Within CCSD(T) embedded in RPA+, interstitial Ni (Ni(i)) diffusion in 3C-SiC (net charge 0) (remark: The region's orbitals weren't clearly set apart from the rest in both structures, so the two regions may not be alike; It changes RPA+ by unusually much, and no larger region or basis confirmed that; this method missed its lab check) is found to have a 3D migration barrier of 2.84 eV.
Au migration by the interstitial mechanism in ZnTe (zinc-blende, charge -1) was studied in RPA+ on HSE06's orbitals (remark: this method missed its lab check), where its 3D migration barrier equals 0.49 eV.
Within RPA+ on r2SCAN's orbitals, Cl migration by the interstitial mechanism in TiO2 (rutile, charge +1) (remark: this method missed its lab check) is found to have a migration energy along the [0 0 1] direction of 1.08 eV.
Si migration by the vacancy mechanism in Al2O3 (space group R-3c) (corundum, on Al's site, paired with a vacancy of Al, charge -2) was studied in hybrid DFT (HSE06), where its ΔE_m for migration in the (0 0 1) plane equals 2.39 eV and its maximum E_saddle among steps that move the dopant equals 2.39 eV.
Within DFT (r2SCAN), interstitial N (N(i)) diffusion in tetragonal SnO (singly negative) (remark: In r2SCAN a form with the displaced host atom further from the guest, or the host further rearranged, lies up to 0.5 eV below the lowest compact form) is found to have a ΔE_m for migration in the (0 0 1) plane of 1.44 eV and an upper bound to the energy barrier for migration in three dimensions of 2.49 eV.
Within DFT (r2SCAN), interstitial Cu (Cu(i)) diffusion in wurtzite ZnO (singly positive) (remark: this method missed its lab check) is found to have a ΔE_m for migration in the (0 0 1) plane of 0.47 eV.
Within DFT (r2SCAN), Si migration by the interstitial mechanism in WSe2 (space group P63/mmc) (bulk 2H, charge 0) is found to have a ΔE_m for migration in the (0 0 1) plane of 1.35 eV and an upper bound to the energy barrier for migration in three dimensions of 1.48 eV.
Lu migration by the vacancy mechanism in Lu2Sn2O7 (space group Fd-3m) (charge: 3, path: the easiest) was studied in r2SCAN on a learned potential's paths, where its activation energy for migration equals 2.61 eV.
Interstitial Cr (Cr(i)) diffusion in polar orthorhombic HfO2 (net charge 0, unpaired electrons: 2) was studied in RPA+ on HSE06's orbitals (remark: If the spin changes on the way, to 4 unpaired electrons, the barrier in r2SCAN could be as low as 1.75 eV; If the spin changes on the way, to 4 unpaired electrons, the barrier in HSE06 could be as low as 1.60 eV; this method missed its lab check), where its migration energy along the [0 0 1] direction equals 2.49 eV.
Within hybrid DFT (HSE06), Hf migration by the interstitial mechanism in GaSb (zinc-blende, charge +1, unpaired electrons: 3) (remark: If the spin changes on the way, to 1 unpaired electrons, the barrier in r2SCAN could be as low as 1.19 eV) is found to have a 3D migration barrier of 1.68 eV.
Vacancy-mediated Sn self-diffusion in diamond cubic Sn (path: the easiest) was studied in r2SCAN on a learned potential's paths, where its activation energy for migration equals 0.09 eV.
Mg migration by the interstitial mechanism in SnO2 (rutile, charge +2) was studied in RPA+ on HSE06's orbitals (remark: this method missed its lab check), where its migration energy along the [0 0 1] direction equals 0.29 eV.
Within RPA+ on r2SCAN's orbitals, interstitial He (He(i)) diffusion in diamond-cubic Si (net charge 0) is found to have a 3D migration barrier of 0.76 eV.
Within hybrid DFT (HSE06), interstitial B (B(i)) diffusion in diamond-cubic C (singly positive) is found to have a 3D migration barrier of 0.59 eV.
Within DFT (r2SCAN), B migration by the interstitial mechanism in ZrN (space group Fm-3m) (rock-salt) is found to have a 3D migration barrier of 2.66 eV.
Ti migration by the interstitial mechanism in InP (space group F-43m) (zinc-blende, charge +4) was studied in DFT (r2SCAN), where its 3D migration barrier equals 2.20 eV.